Task: estimate the DFT (PBEsol) result for BiCuSeTe [R-3m].
Answer: calculated E_g (direct) 0.289 eV